DFT results

Q: What does r2SCAN meta-GGA give for Zn4Ga (space group C2/m)?
A: The interband imaginary permittivity ε″ at 0.5 eV is 70, the interband imaginary permittivity ε″ at 0.75 eV is 28, the interband imaginary permittivity ε″ at 1 eV is 20, the interband imaginary permittivity ε″ at 1.25 eV is 22, the interband imaginary permittivity ε″ at 1.5 eV is 28 and the interband imaginary permittivity ε″ at 2 eV is 34.

Task: estimate the r2SCAN meta-GGA result for Sc8C3O (space group R-3m).
Answer: interband imaginary permittivity ε″ at 0.5 eV 22, interband imaginary permittivity ε″ at 0.75 eV 13, interband imaginary permittivity ε″ at 1 eV 15, interband imaginary permittivity ε″ at 1.25 eV 17, interband imaginary permittivity ε″ at 1.5 eV 16 and interband imaginary permittivity ε″ at 2 eV 9.4

Task: estimate the r2SCAN meta-GGA result for Nb3Te2 (space group P21/m).
Answer: interband imaginary permittivity ε″ at 0.5 eV 41, interband imaginary permittivity ε″ at 0.75 eV 33, interband imaginary permittivity ε″ at 1 eV 33, interband imaginary permittivity ε″ at 1.25 eV 26, interband imaginary permittivity ε″ at 1.5 eV 21 and interband imaginary permittivity ε″ at 2 eV 20

Task: estimate the r2SCAN meta-GGA result for Sc2RuSn (space group P4/mmm).
Answer: interband imaginary permittivity ε″ at 3 eV 19 and interband imaginary permittivity ε″ at 5 eV 9.4

Task: estimate the r2SCAN meta-GGA result for SrPdGa11 (space group C2/m).
Answer: interband imaginary permittivity ε″ at 0.5 eV 146, interband imaginary permittivity ε″ at 0.75 eV 105, interband imaginary permittivity ε″ at 1 eV 79, interband imaginary permittivity ε″ at 1.25 eV 67, interband imaginary permittivity ε″ at 1.5 eV 53 and interband imaginary permittivity ε″ at 2 eV 33

Task: estimate the r2SCAN meta-GGA result for SrYMg2 (space group P4/mmm).
Answer: interband imaginary permittivity ε″ at 3 eV 9.0 and interband imaginary permittivity ε″ at 5 eV 3.1

Task: estimate the r2SCAN meta-GGA result for Hf2WGa2 (space group P4/mbm).
Answer: interband imaginary permittivity ε″ at 3 eV 15 and interband imaginary permittivity ε″ at 5 eV 7.9

Q: What does r2SCAN meta-GGA give for HfTi2Ta (space group P4/mmm)?
A: The interband imaginary permittivity ε″ at 3 eV is 14 and the interband imaginary permittivity ε″ at 5 eV is 11.

Task: estimate the r2SCAN meta-GGA result for Hf3Rh2Ga3 (space group P-62m).
Answer: interband imaginary permittivity ε″ at 0.5 eV 63, interband imaginary permittivity ε″ at 0.75 eV 41, interband imaginary permittivity ε″ at 1 eV 39, interband imaginary permittivity ε″ at 1.25 eV 42, interband imaginary permittivity ε″ at 1.5 eV 31 and interband imaginary permittivity ε″ at 2 eV 25

Q: What does r2SCAN meta-GGA give for LaCoPN (space group P4/nmm)?
A: The interband imaginary permittivity ε″ at 0.5 eV is 7.5, the interband imaginary permittivity ε″ at 0.75 eV is 7.1, the interband imaginary permittivity ε″ at 1 eV is 5.0, the interband imaginary permittivity ε″ at 1.25 eV is 3.5, the interband imaginary permittivity ε″ at 1.5 eV is 5.2 and the interband imaginary permittivity ε″ at 2 eV is 3.8.

Task: estimate the r2SCAN meta-GGA result for CuAl5 (space group P4/mmm).
Answer: interband imaginary permittivity ε″ at 0.5 eV 214, interband imaginary permittivity ε″ at 0.75 eV 85, interband imaginary permittivity ε″ at 1 eV 38, interband imaginary permittivity ε″ at 1.25 eV 30, interband imaginary permittivity ε″ at 1.5 eV 24 and interband imaginary permittivity ε″ at 2 eV 37

Q: What does r2SCAN meta-GGA give for Y2Ni4PtGe3 (space group P-4m2)?
A: The interband imaginary permittivity ε″ at 3 eV is 8.0 and the interband imaginary permittivity ε″ at 5 eV is 8.0.